DFT results

Neutral interstitial La (La_i) in lanthanum zirconium oxide (La6ZrO12) (#148) (38-atom cell, μi = μi(pure element)) was studied in LDA (remark: doubtful: it includes the strain energy of another functional's geometry), where its E_f equals -7.8 eV. Within SG4, neutral antisite Sn on the Ge sublattice (Sn_Ge) (site 1 of 3) in Si6Ge5Sn (#115) (24-atom cell, μi = μi(pure element)) (remark: doubtful: it includes the strain energy of another functional's geometry) is found to have an E_f of 0.4 eV. Neutral antisite Mn on the Pd sublattice (Mn_Pd) (site 2 of 4) in intermetallic MnPd9Ga2 (#123) (48-atom cell, μi = μi(pure element)) was studied in r2SCAN+rVV10 (remark: not the ground state; doubtful: it includes the strain energy of another functional's geometry), where its E_f equals -0.9 eV. The neutral Al vacancy (V_Al) (site 2 of 2) in indium gallium aluminum phosphide (In3GaAl2P6) (#6) (24-atom cell, μi = μi(pure element)) was studied in HSE (remark: doubtful: it includes the strain energy of another functional's geometry), where its E_f equals 5.7 eV. Neutral antisite In on the Au sublattice (In_Au) in intermetallic AuCu2In (#119) (36-atom cell, μi = μi(pure element)) was studied in PET-OMat-S (machine-learned potential), where its E_f equals 0.8 eV. The neutral Co vacancy (V_Co) in intermetallic YHfCo4 (#216) (24-atom cell, μi = μi(pure element)) was studied in MS-PBEl (remark: doubtful: it includes the strain energy of another functional's geometry), where its E_f equals 2.5 eV. Within r²SCAN, the neutral P vacancy (V_P) in Na2AgPO4 (#121) (32-atom cell, μi = μi(pure element)) is found to have an E_f of 12.9 eV. A neutral Bi vacancy in Y5Bi4S (I4/m) (30-atom cell, from the pure elements) was studied in r²SCAN, where its E_f equals 3.3 eV. A neutral Mo-on-Cu antisite in Cu2MoTe4 (I-4) (35-atom cell, from the pure elements) was studied in WC (remark: doubtful: it includes the strain energy of another functional's geometry), where its E_f equals 1.0 eV. Neutral interstitial Mn (Mn_i) in potassium manganese hydride (K3MnH5) (#140) (36-atom cell, μi = μi(pure element)) was studied in r²SCAN (remark: not the ground state), where its E_f equals 2.3 eV. Neutral interstitial Li (Li_i) in lithium calcium germanide (Li2CaGe) (#225) (64-atom cell, μi = μi(pure element)) was studied in HSE (remark: doubtful: it includes the strain energy of another functional's geometry), where its E_f equals 2.7 eV. Within r²SCAN, neutral antisite Pd on the Sb sublattice (Pd_Sb) in palladium copper antimonide (PdCu4Sb) (#216) (24-atom cell, μi = μi(pure element)) is found to have an E_f of 0.0 eV. The neutral Cd vacancy (V_Cd) (site 4 of 6) in ordered CdSe0.5Te0.5 (#6) (24-atom cell, μi = μi(pure element)) was studied in MACE-MPA-0 (machine-learned potential), where its E_f equals 1.9 eV. Neutral antisite Ga on the In sublattice (Ga_In) (site 2 of 5) in In5GaP2As4 (#156) (36-atom cell, μi = μi(pure element)) was studied in MS-PBEl (remark: doubtful: it includes the strain energy of another functional's geometry), where its E_f equals -0.3 eV. The neutral Al vacancy (V_Al) (site 2 of 5) in GaAl5N5P (#8) (36-atom cell, μi = μi(pure element)) was studied in r²SCAN, where its E_f equals 2.6 eV. Within PET-OMAD-S (machine-learned potential), neutral antisite Pd on the Pt sublattice (Pd_Pt) in intermetallic Ba8Pt2Pd3 (#12) (26-atom cell, μi = μi(pure element)) is found to have an E_f of 0.5 eV. Within r2SCAN+SOC, the neutral Cu vacancy (V_Cu) in intermetallic Mo5CuAl2 (#115) (32-atom cell, μi = μi(pure element)) (remark: doubtful: it includes the strain energy of another functional's geometry) is found to have an E_f of 1.4 eV. Neutral interstitial Xe (Xe_i) in La6P3As2Bi (#12) (36-atom cell, μi = μi(pure element)) was studied in r²SCAN, where its E_f equals 5.6 eV. Within HSE, the neutral Rb vacancy (V_Rb) in Rb3OI (#194) (30-atom cell, μi = μi(pure element)) (remark: doubtful: it includes the strain energy of another functional's geometry) is found to have an E_f of 2.1 eV. The neutral F vacancy (V_F) (5-fold site) in cesium silver fluoride (Cs2AgF5) (#123) (32-atom cell, μi = μi(pure element)) was studied in HSE (remark: doubtful: it includes the strain energy of another functional's geometry), where its E_f equals 1.3 eV. Within HSE06+D3(BJ), neutral interstitial S (S_i) in NbSnS2Se2 (#164) (24-atom cell, μi = μi(pure element)) (remark: doubtful: it includes the strain energy of another functional's geometry) is found to have an E_f of 0.6 eV. Within HSE, a neutral Pt vacancy (next to 4 Ni, 4 Pt and 4 V) in V3Pt4Ni (Pmmm) (32-atom cell, from the pure elements) (remark: doubtful: it includes the strain energy of another functional's geometry) is found to have an E_f of 2.9 eV. Within GGA-PBEsol, a neutral Sr-on-La antisite (site 3 of 3) in SrLa3Ti4O12 (Pmm2) (40-atom cell, from the pure elements) is found to have an E_f of 0.0 eV. The neutral Ca vacancy (V_Ca) in calcium palladium oxide (CaPd2O4) (#88) (28-atom cell, μi = μi(pure element)) was studied in MACE-MPA-0 (machine-learned potential), where its E_f equals 8.5 eV. The neutral Te vacancy (V_Te) in SrLaTeSe (#160) (28-atom cell, μi = μi(pure element)) was studied in r²SCAN, where its E_f equals 4.5 eV. Neutral antisite Nb on the Zr sublattice (Nb_Zr) in intermetallic ZrNbMoIr (#216) (32-atom cell, μi = μi(pure element)) was studied in HSE (remark: doubtful: it includes the strain energy of another functional's geometry), where its E_f equals 0.7 eV. Within HSE, a neutral Sr vacancy (site 2 of 3) in Sr4Bi2O (P21/m) (28-atom cell, from the pure elements) is found to have an E_f of 3.4 eV. The neutral Zr vacancy (V_Zr) in intermetallic Zr2NiAl8 (#123) (33-atom cell, μi = μi(pure element)) was studied in r2SCAN+SOC, where its E_f equals 2.0 eV. The neutral Al vacancy (V_Al) (site 2 of 4) in Ga2Al4P3As3 (#6) (24-atom cell, μi = μi(pure element)) was studied in r²SCAN, where its E_f equals 4.5 eV. A neutral Sr vacancy in SrIn5 (F-43m) (24-atom cell, In-rich) was studied in r²SCAN, where its E_f equals 0.8 eV. Neutral antisite Pd on the Sc sublattice (Pd_Sc) (site 2 of 2) in scandium palladium antimonide (Sc3Pd12Sb) (#123) (32-atom cell, μi = μi(pure element)) was studied in GGA-PBEsol, where its E_f equals 3.5 eV. Within PET-OMat-S (machine-learned potential), neutral interstitial Si (Si_i) in calcium indium silicide (Ca5InSi2) (#69) (32-atom cell, μi = μi(pure element)) is found to have an E_f of 0.4 eV.